{"compound": "TiWMoCo", "space_group": "Imm2", "method": "PET-OMat-S (machine-learned potential)", "average volume per atom [A^3/atom]": 15}